Computed values

At the r²SCAN+U+rVV10 level, Cl1 I1 Mn1 (space group Pmn21, #31) shows a magnetic moment of 0.0 Bohr magnetons per atom.
At the DFT-PBEsol level, Cu1 F6 Sr2 (space group P21, #4) shows a magnetic moment of 0.0 Bohr magnetons per atom.
At the HSE06+D3 level, Al1 In1 Ra1 Te4 (space group I-4, #82) shows a magnetic moment of 0.0 Bohr magnetons per atom.
According to DFT-PBE, Ba3 Bi12 Pd2 (space group I4/mmm, #139) has a magnetic moment of 0.0 Bohr magnetons per atom.
At the DFT-PBE level, sodium carbodiimide (space group C2/m, #12) shows a magnetic moment of 0.0 Bohr magnetons per atom.
At the DFT-r2SCAN level, Eu1 O6 Ta1 Ti1 (space group P312, #149) (remark: the magnetic order is undecided) shows a magnetic moment of 0.7 Bohr magnetons per atom.
According to DFT-r2SCAN, Al4 Ni1 Rh1 (space group Pmn21, #31) has a magnetic moment of 0.0 Bohr magnetons per atom.
At the DFT-PBE level, Ta2Ru5SnB2 (space group P4/mbm) shows a magnetic moment of 0.0 Bohr magnetons per atom.
At the r²SCAN+rVV10 level, CsRbO (space group P21/c) shows a magnetic moment of 0.0 Bohr magnetons per atom.
At the r²SCAN+U level, Ca1 Fe11 O16 (space group P1, #1) shows a magnetic moment of 0.8 Bohr magnetons per atom.
At the DFT-r2SCAN level, Gd2 Ni17 (space group R-3m, #166) shows a magnetic moment of 0.3 Bohr magnetons per atom. In the lab, Gd2 Ni17 (P63/mmc) shows a saturation moment per atom of 0.463 μB.
At the DFT-PBE level, B4 Ca1 Os4 (space group P42/n, #86) shows a magnetic moment of 0.0 Bohr magnetons per atom.
At the DFT-r2SCAN level, KAgF4 (space group C2/m) shows a magnetic moment of 0.0 Bohr magnetons per atom.
At the r²SCAN+rVV10 level, RbAc2CuSe4 (space group Cmcm) shows a magnetic moment of 0.0 Bohr magnetons per atom.
At the DFT-r2SCAN level, Fe1 H1 Mn4 (space group I4/m, #87) shows a magnetic moment of 0.0 Bohr magnetons per atom.
At the DFT-r2SCAN level, Ba1 La1 Mn2 O6 (space group Fm-3m, #225) shows a magnetic moment of 0.7 Bohr magnetons per atom. In experiments on Ba1 La1 Mn2 O6 (A-site ordered perovskite, tetragonal, P4/mmm), the saturation moment per atom is 0.6 μB (in 5 T field, magnetization).
At the DFT-r2SCAN level, CsCl-type TmIr (remark: 4f moments left out) shows a magnetic moment of 0.0 Bohr magnetons per atom.
According to DFT-PBE, Cu2 Ga1 Sr1 (space group R-3m, #166) has a magnetic moment of 0.0 Bohr magnetons per atom.
At the DFT-r2SCAN level, Fe1 Ir2 Zn1 (space group Fm-3m, #225) shows a magnetic moment of 1.1 Bohr magnetons per atom.
According to r²SCAN+rVV10, Mg5 O9 Te2 (space group P1, #1) has a magnetic moment of 0.0 Bohr magnetons per atom.
According to DFT-r2SCAN, B2 Mn1 Re2 (space group Immm, #71) (remark: the magnetic order is undecided) has a magnetic moment of 0.3 Bohr magnetons per atom.
At the DFT-PBE level, MAX-phase Ta2GaC shows a magnetic moment of 0.0 Bohr magnetons per atom.
At the DFT-r2SCAN level, Ge1 Rb2 Te4 Zn1 (space group C2, #5) shows a magnetic moment of 0.0 Bohr magnetons per atom.
According to DFT-r2SCAN, Zr4MoC5 (space group I4/m) has a magnetic moment of 0.0 Bohr magnetons per atom.
At the DFT-r2SCAN level, Ir2Si (space group Fm-3m) shows a magnetic moment of 0.0 Bohr magnetons per atom.
According to r²SCAN+rVV10, As2O (space group Pmmn) has a magnetic moment of 0.0 Bohr magnetons per atom.
According to DFT-PBE, Be2 Cu1 Ga1 S4 (space group Pmn21, #31) has a magnetic moment of 0.0 Bohr magnetons per atom.
According to DFT-r2SCAN, Cs4 O7 P2 (space group C2, #5) has a magnetic moment of 0.0 Bohr magnetons per atom.
According to DFT-PBE, Ir3 Rh2 Si3 (space group Pbam, #55) has a magnetic moment of 0.0 Bohr magnetons per atom.
At the DFT-PBE level, BaSnF6 (space group R-3) shows a magnetic moment of 0.0 Bohr magnetons per atom.
At the DFT-r2SCAN level, EuIF (space group P4/nmm) (remark: the magnetic order is undecided) shows a magnetic moment of 2.3 Bohr magnetons per atom.
At the r²SCAN+rVV10 level, CoO2 (space group Pnnm) shows a magnetic moment of 0.3 Bohr magnetons per atom.